Au4Y2Mg3, film with its surfaces parallel to the (10-10) planes, thickness: approx. 8 Å, indexing: ordered cell / DFT (PBEsol) / work function 3.33 eV
tetragonal NiK3O2 (100) surface [#136], t_film = 9.0 Å / r²SCAN+rVV10 / computed band gap 0.21 eV
monoclinic Ga2Ba3Si4 [#12], copper substituting for gallium, 1 out of 6 / DFT (PBEsol) / density of states within about 0.4 eV of the Fermi level 0.435 states/eV per atom
orthorhombic AlCu2Ag (001) surface [#59], t_film = 14.0 Å / HISS (remark: doubtful: it includes the strain energy of another functional's geometry) / surface energy 1.02 J/m2
monoclinic SbSe [#12], neutral antimony vacancy defect, 36-atom supercell / rev-vdW-DF2 / density of states within about 0.4 eV of the Fermi level 0.244 states/eV per atom
K2PbCr2O8 [R-3m], neutral Cr vacancy, 26-atom cell, from the pure elements / DFT (PBEsol) / defect formation energy 10.46 eV
rhombohedral silver monochloride (11-20) surface [#160], t_film = 6.3 Å / DFT (r2SCAN) / electron affinity 4.40 eV; vs experiment: AgCl (Fm-3m): electron affinity 3 eV
cubic MnCs2Cl6 [#225], neutral native manganese interstitial, 36-atom supercell / TASK / net spin moment of the cell 19 μB / largest spin moment on one atom 4.226 μB
tetragonal CuScMg2 [#99], neutral copper vacancy defect, supercell size: 32 atoms, reference: pure elements / DFT (PBEsol) / defect formation energy 1.07 eV
cubic GaPdCoTi [#216], iron substituting for cobalt, 1 out of 8 / DFT (r2SCAN) / lattice constant a 6.052 Å / mean distance from the doped site to its 8 nearest neighbours 2.608 Å / change in volume per atom -0.038 %
rhombohedral NiFe3 (0001) surface [#166], t_film = 5.7 Å / hybrid DFT (HSE06) / net moment 2.52 μB/atom
monoclinic discandium trisulfide (010) surface [#15], t_film = 10.8 Å / DFT (r2SCAN) / ionization energy 6.15 eV
orthorhombic Zn3Pt [#59] / optB86b-vdW (remark: doubtful: it includes the strain energy of another functional's geometry) / energy of formation -0.36 eV/atom
MgHf2In3 [Cmmm], (100) surface, 6.2 Å film / r²SCAN+SOC / work function 4.14 eV
Ca3LaTi4O12 [Pm], N substituting for O (site 4 of 8), 1 in 24 / DFT (LDA) (remark: doubtful: it includes the strain energy of another functional's geometry) / substitution energy 3.10 eV
tetragonal AlScAgLiSe4 [#82] / DFT (PBEsol) / volume 24.7 Å³/atom
tetragonal GeSiO4 (001) surface [#113], t_film = 5.6 Å / DFT (PBEsol) / surface energy 1.17 J/m2
Zn2CuTa, film with its surfaces parallel to the (110) planes, thickness ≈ 8 Å / WC / density of states within about 0.2 eV of the Fermi level 0.447 states/eV per atom
triclinic bismuth sulphide [#2], titanium substituting for bismuth (site 2 of 3), 1 out of 12 / hybrid DFT (HSE06) (remark: doubtful) / computed widest gap near the Fermi level 1.257 eV; vs experiment: undoped Bi2S3 (orthorhombic, Pnma): band gap 1.25 eV
monoclinic InPd2 [#12] / HSEsol / density of states within about 0.4 eV of the Fermi level 0.248 states/eV per atom
monoclinic calcium pyrotantalate [#12] / r²SCANh / computed widest gap near the Fermi level 6.066 eV / computed gap between filled and empty levels 6.066 eV
cubic In4Pt3Pd [#229] / SevenNet-l3i5 (machine-learned potential) / volume 18.3 Å³/atom
triclinic Ba2PN3 (001) surface [#2], t_film = 6.3 Å / DFT (PBEsol) / surface energy 0.70 J/m2
monoclinic AgPtCo3Rh [#8], indium substituting for silver, 1 out of 6 / DFT (r2SCAN) / lattice constant a 8.783 Å / lattice constant b 2.721 Å / lattice constant c 7.478 Å / mean distance from the doped site to its 12 nearest neighbours 2.745 Å / change in volume per atom 0.653 %